Calculated properties

Q: What does ωB97M-V/SMD//B3LYP-D4 give for the transition state in the aqueous cleavage of the Si-H bond of Si(SiH3)3-H (a cluster model of silicon) by water (no further explicit waters, etchant at 1 mol/L, direct path with no adduct; at this point: Si-O forms, Si-H breaks and H transfer)?
A: The bond order (Wiberg) of the Si–H linkage to the departing fragment is 0.34, the IAO partial charge of the central Si is 0.34 e, the leaving H atom charge (IAO) is -0.34 e and the Wiberg bond index of the forming Si–O bond is 0.46.

Task: estimate the DFT (r2SCAN) result for a free-standing 1.1 nm thick (100) film of Al$_{2}$Cu (#140) (11 atomic layers, Al termination on both faces, as-cut d$_{12}$ = 1.09 Å to the subsurface Al layer, ordered F overlayer on the top face, coverage 3.5 atoms nm⁻²) (remark: partly reconstructed from the ideal cut).
Answer: z(F) − z(highest film atom) 1.62 angstrom and shortest F(ads)–Al interatomic distance 1.66 angstrom

Q: What does DFT (r2SCAN) give for a defect pair of gallium-site silicon and gallium-site iron in beta-Ga$_{2}$O$_{3}$ (charge-state-specific ground-state geometry) (remark: the pair may not be bound; the supercell may bias an open shell's anisotropy; not checked against measurements)?
A: The dE_f/dε_∥ ((001) biaxial strain, tension positive, charge state +2, E$_{F}$ = E$_{VBM}$) is 89 meV/% and the linear coefficient of E$_{f}$(ε) for uniaxial stress in the [100] direction, ε > 0 in tension, charge state +2, ε$_{F}$ at the VBM is 38 meV/%.

Task: estimate the r2SCAN ΔSCF result for a random atom in a-InGaO (In:Ga = 1:2) (no defects) (remark: not checked against measurements; a learned potential made the glass).
Answer: average O 1s chemical shift from the mean oxygen binding energy in the defect-free film (64 sites) -0.02 eV, minimum ΔE$_{B}$(O 1s) over 64 sites, referenced to the mean for O in the defect-free film -0.87 eV, O 1s binding energy minus its mean over O atoms in the defect-free film, highest of 64 sites 1.11 eV, O 1s binding energy shift scatter (1σ, 64 sites) 0.44 eV, mean O 1s core-level binding-energy shift over the 12 sites bonded to 3 Ga (relative to the O mean in the defect-free film) 0.33 eV and average O 1s binding energy of the 16 sites bonded to 2 In and 1 Ga minus the average for O in the defect-free film -0.23 eV

Task: estimate the DFT (r2SCAN) result for vacancy-mediated manganese diffusion in RuTi (#221) (on the Ti sublattice, in a pair with one Ti vacancy) (remark: not checked against measurements; an upper bound; a lower path may be missing; activation energies built on it missed their lab check).
Answer: barrier to long-range 3D migration 2.62 eV and highest transition-state energy among the impurity hops, referenced to the ground-state impurity–vacancy complex 2.32 eV

Task: estimate the LAK on r2SCAN geometries result for an O atom (bonded to 2 In and 1 Zn; 2.90 Å from the defect) at interstitial H (charge -1; as a hydroxyl; nearest metals Zn at 2.5 Å, Zn at 2.6 Å, In at 2.7 Å, In at 2.7 Å and In at 2.8 Å) in a-InZnO (In:Zn = 5:1) (remark: such values missed their lab check; a learned potential made the glass; it may ionize in a larger cell; metals trap two of the electrons, and in HSE06 such forms are almost never as stable as charge +1).
Answer: ¹⁷O C_Q 4.13 MHz

Task: estimate the RPBE on r2SCAN geometries result for the recoil ejection of GeBr from the surface of initially clean Ge(100)-p(2×2) (asymmetric dimers) with 0.8 HBr/nm² added (whole GeBr group kicked along the outward surface normal, 3 Ge–Ge bonds to the surface, group's Ge atom 2.23 Å below the topmost atom, 1.28 nm² cell, 0 K) (remark: the same calculation in r2SCAN missed its lab check on differences between elements' cohesive energies).
Answer: E$_{removal}$ (neutral GeBr to infinite separation, unrelaxed) 3.93 eV

Task: estimate the hybrid DFT (HSE06) result for interstitial O in amorphous InGaZnO4 of low density (5.53 g/cm³) (at a site where it rests at charge 0 as a peroxide ion, with O bonded to Zn at 1.96 Å, In at 2.13 Å, and O bonded to In at 2.18 Å, In at 2.24 Å, In at 2.33 Å, Fermi level at the conduction band minimum, against ½O2) (remark: a learned potential made the glass; not checked against measurements, and a related check on crystals missed; a single hole may be bound too weakly; one site in one model; includes a lasting rearrangement of the glass).
Answer: E$_{form}$, charge state -1 0.06 eV

Task: estimate the r2SCAN+rVV10 on r2SCAN geometries result for La_i in amorphous La$_{2}$Si$_{2}$O$_{7}$ (ensemble mean over amorphous models, lowest-energy site in each) (remark: not checked against measurements; a learned potential made the glass).
Answer: trap level E$_{t}$ − E$_{v}$ (+3/+1) 3.71 eV

Q: What does PBE0-D3(BJ)/SMD//B3LYP-D4 give for the oxidative attack of peracetic acid on the Ge–Si bond of Ge(GeH$_{3}$)(SiH$_{3}$)(OH)–SiH$_{3}$ (a cluster mimicking SiGe) in aqueous medium (reactants plus 3 explicit H2O, etchant conc. 1 M, multistep oxidative route) (remark: this method missed its lab check)?
A: The Gibbs free energy of the intermediate (bond intact) relative to the separated reactants at 25 °C is 54.2 kJ mol⁻¹ and the Gibbs energy of the second transition state relative to the separated reactants (Ge-O forms, Ge-Si breaks and O-O breaks, 25 °C) is 59.6 kJ/mol.

Task: estimate the DD-RSH-CAM result for Sr on La's site in hexagonal La2O3 (P-3m1).
Answer: Sr off-site displacement, q = +2 0.19 angstrom

Task: estimate the transition-state theory on RPBE//r2SCAN+rVV10 result for the etch step (*N)2(*NH)Si(OH) + H2O(g) + NH3(g) → (*N)(*NH)Si(OH)2 + *NH + NH3(g) (H2O breaking the Si-N back bond (to *N), with NH3 as the proton's relay) on β-Si3N4(0001) with 6.0 NH2 and 6.0 NH per nm² (1.50 nm² cell) (remark: r2SCAN+rVV10 missed its lab check on barriers; this method's largest rise lies between other states).
Answer: log10 of the forward rate constant (s⁻¹) at 25 °C, starting from the adsorbed reactant -32.7 and log10 of the forward rate constant (s⁻¹) at 250 °C, starting from the adsorbed reactant -13.7

Q: What does PBE0-D3(BJ)/SMD//B3LYP-D4 give for the aqueous cleavage of the Si-Si bond of SiF2-Si on an edge of a ten-atom cage cut from silicon and capped with H, as on a (100) face (a cluster model of silicon) by F⁻ with NH4⁺ (3 further explicit waters, etchant at 1 mol/L, its parts already together, associative path) (remark: this method missed its lab check)?
A: The Gibbs free energy of the product complex relative to the separated reactants at 25 °C is -78.8 kJ mol⁻¹.

Task: estimate the DD-r2SCAN result for Zn on Si's site next to interstitial Cu in diamond cubic Si (Fd-3m) (net spin 1 μB at charge 0 and 0 μB at charge -1) (remark: the carrier changes its orbital on the way; such barriers missed their lab check, and real ones can be far lower).
Answer: classical electron capture barrier at charge 0 from the configuration coordinate diagram 1.41 eV, electron capture barrier from Marcus theory (initial charge state 0) 1.24 eV and Marcus-theory energy barrier to hole capture, initial charge -1 0.18 eV

Q: What does rev-vdW-DF2//r2SCAN+rVV10 give for the etch step (*C)3Si• + CH3F(g) → (*C)3SiF + CH3(g) (the dangling bond taking F from CH3F) on 4H-SiC(0001):H (1 H per top Si) (computational cell spanning 0.98 nm² in the surface plane) (remark: r2SCAN+rVV10 missed its lab check on barriers; a barrierless path may exist; on the hexagonally stacked one of this polytype's two terraces; semilocal DFT tends to lower or remove radicals' barriers)?
A: The E(TS) − E(adsorbed reactants) is 0.43 eV, the ΔE$_{TS}$ vs. isolated reactants is 0.30 eV and the activation energy of the reverse reaction starting from the adsorbed products is 1.94 eV.

Q: What does rev-vdW-DF2 give for a bilayer of GaSe-type Ga2SSe (S-Ga-Ga-Se from the bottom) on H-MoTe2 sliding from AbA BaaB to AbA CbbC stacking (site order bottom to top, uppercase = anion, coherently strained layers) (remark: not checked against measurements)?
A: The lattice const. is 3.603 angstrom, the change in the potential step ΔV = V(vacuum above) − V(vacuum below) is -1.6 mV and the switchable vertical polarization in 2D (half the absolute difference in areal dipole density between the two states) is 0.007 pC/m.

Task: estimate the binary-encounter-Bethe (BEB) theory on G0W0 levels//ωB97X-D3(BJ) result for gaseous SnH2(CO) (name: carbonyldihydridotin) (remark: not checked against measurements).
Answer: total electron impact ionisation cross-section at 70 eV 8.37 Å², total electron impact ionisation cross-section at 100 eV 7.83 Å², total electron impact ionisation cross-section at 200 eV 5.92 Å², total electron impact ionisation cross-section at 500 eV 3.38 Å² and total electron impact ionisation cross-section at 1000 eV 2.03 Å²

Task: estimate the PBE0-D3(BJ)/SMD//B3LYP-D4 with 12 explicit outer waters result for the reaction [Ce(H$_{2}$O)$_{8}$]³⁺ + C$_{7}$H$_{5}$O$_{2}$⁻ ⇌ [Ce(C$_{7}$H$_{5}$O$_{2}$)(H$_{2}$O)$_{7}$]²⁺ + H$_{2}$O in aqueous solution (ligand, in any protonation state: benzoate) (remark: the same calculation in ωB97M-V/SMD missed its lab check; the method's mean absolute error on like measurements is 3.3 log units).
Answer: log₁₀ K$_{bind}$ (25 °C) 3.9

Task: estimate the r2SCAN+rVV10 result for the removal of one surface atom as CCl(g) on diamond(100)-(2×1), with one H on each dimer atom, after replacing 4.0 H per nm² by Cl (simulation cell with a 1.01 nm² cross-section parallel to the surface) (remark: not checked against measurements; an upper bound).
Answer: removal energy of the most easily removed site found, with surface species providing any ligands 9.31 eV

Task: estimate the hybrid DFT (HSE06) result for a defect pair of hafnium-site tantalum and hafnium-site barium in monoclinic HfO$_{2}$ (#14) (overall spin moment 1 μB when the defect charge is -2, 2 μB when it is -3) (remark: the spin is unsure; the pair isn't bound at some charges; the host also self-traps holes; such values missed their lab check).
Answer: FWHM at 0 K of the luminescence from hole capture by a centre of charge -3 0.50 eV

Task: estimate the PBEsol on rescaled r2SCAN geometries result for cleavage on the (110) plane of Al$_{3}$Zr (#139) (D023, cleavage bisecting one atomic plane between the two sides, Al-terminated both halves) (remark: not checked against measurements; may be of another magnetic state; this cut was chosen for its relaxed work, and a flat one may break fewer bonds).
Answer: ideal work of separation W$_{sep}$ to create two unrelaxed surfaces 3.96 J m-2 and maximum traction under rigid separation (estimated at the r2SCAN peak-traction opening) 24.0 GPa

Task: estimate the PBEsol ΔSCF on r2SCAN geometries result for In on Ga's site next to interstitial Ga in wurtzite GaN (P63mc) (charge +3, atom: N with 3 Ga at 1.92 to 1.94 Å and 1 In at 2.10 Å, 2.1 Å from the defect) (remark: such values missed their lab check).
Answer: ΔBE(N 1s) vs. defect-free bulk 0.81 eV

Q: What does rev-vdW-DF2 give for an ordered monolayer of the thiol C4H10S (R-SH → RS* + ½ H2, R = butyl) on bare Nb(110) (4.34 molecules per nm², 1 per cell) (remark: this kind of calculation missed its lab check; such tilts were far too large)?
A: The chain tilt θ$_{t}$ away from the perpendicular to the surface is 43 degrees.

Q: What does TASK on r2SCAN geometries give for InP (F-43m) with As replacing 1.56% of the P atoms (3.1×10²⁰ cm⁻³) (neutral dopant repeated periodically, cell clamped at the dopant-free r2SCAN+rVV10 lattice, SO coupling ignored) (remark: the same calculation in HSE06 missed its lab check)?
A: The computed bandgap shift upon doping, measured between the host-like band edges is -0.011 eV.

Q: What does r2SCAN on r2SCAN+rVV10 geometries give for a surface Ta atom (bonded to H and 10 Ta, and to Si of the adsorbate; 0.1 Å above the adsorbate-free surface's top heavy atom; one of 2 alike) beside the adsorbed product of the step SiH2Cl2 → SiH2Cl* + Cl* on bare Ta(110) (coverage 0.81 per nm²) (remark: the product may have lower forms)?
A: The Bader charge on Ta in the ground state is 0.20 e and the Ta Bader charge (core-hole state, incl. hole charge) is -0.56 e.

Task: estimate the DFT (r2SCAN) result for an In atom (neighbours O at 2.05, 2.11, 2.11, 2.12 and 2.13 Å; nearest metal Zn at 2.94 Å; 5.02 Å from the defect) at an O vacancy with one H 3.4 Å away (charge 0; as H on metal; the missing O was bonded to 2 Ga and 1 Zn; the metals nearest to the vacant site are Ga at 1.3 Å, Ga at 2.0 Å, Zn at 2.6 Å, Zn at 3.1 Å and Zn at 3.4 Å) in amorphous indium gallium zinc oxide with an atomic ratio of In:Ga:Zn = 1:1:2 (remark: a learned potential made the glass; this form is never the stable one in HSE06).
Answer: s-projected atomic spin population (PAW sphere) 0.003 electrons, atomic p spin population (PAW sphere) 0.003 electrons and d spin density integrated over the atom's PAW sphere 0.001 electrons

Q: What does DD-RSH-CAM give for tellurium-site lithium in paratellurite (O$_{2}$Te) (remark: this charge state isn't settled)?
A: The closest lithium–oxygen distance, charge state -1 is 1.85 angstrom, the Li off-site displacement, q = -1 is 0.34 angstrom, the closest lithium–oxygen distance, charge state -3 is 1.87 angstrom and the Li off-site displacement, q = -3 is 0.31 angstrom.

Q: What does DFT (PBEsol) give for diffusion of the N vacancy along the Σ5 (210)[001] symmetric tilt grain boundary in rock-salt ZrN (remark: not checked against measurements)?
A: The segregation energy of the defect from the ZrN lattice interior (negative = trapped at the boundary) is 0.13 eV.

Task: estimate the harmonic transition-state theory on r2SCAN+rVV10//rev-vdW-DF2 result for the elementary step W(CH$_{3}$)$_{6}$* → W(CH$_{3}$)$_{5}$* + CH$_{3}$* on the Si-terminated tetragonal WSi$_{2}$(112) slab bearing 14.5 additional Si adatoms per nm² (1.24 nm² of surface per periodic cell) (remark: the same calculation in rev-vdW-DF2 missed its lab check on clean surfaces' barriers; the search may have missed a lower arrangement of the layer; may be too fast, as any rise to the separated fragments isn't counted).
Answer: reactive sticking coefficient at 300 °C (log10) -4.3

Q: What does rev-vdW-DF2 give for an ordered monolayer of the amine C18H39N (R-NH2 → RNH2*, R = octadecyl) on bare Ru(0001) substrate (molecules packed at 3.97 per nm², 1 to a cell) (remark: not checked against measurements)?
A: The grafting energy per molecule from the vapour onto the ungrafted surface (favourable when negative) is -2.60 eV, the grafting energy per unit area from the vapour onto the ungrafted surface (negative = favourable) is -10.3 eV/nm² and the bare-substrate work function is 5.39 eV.

Task: estimate the DD-PBE0 on HSE06 geometries result for silicon-site iron in zinc blende Si$_{0.5}$Ge$_{0.5}$ (an ordered alloy, charge -2, spin 2, about Td symmetry, nucleus: Si with 4 Ge at 2.39 to 2.41 Å, 7.87 Å from the atom with the most spin, mean of 12 alike).
Answer: atomic spin population (Voronoi partitioning) 0.003 electrons

Task: estimate the r2SCAN+rVV10//rev-vdW-DF2 result for the dissociation step *CCF$_{2}$ → *CF$_{2}$ + *C on the (100) facet of Rh (remark: the same calculation in rev-vdW-DF2 missed its lab check).
Answer: forward barrier E$_{a}$,fwd, referenced to the adsorbed reactant 0.99 eV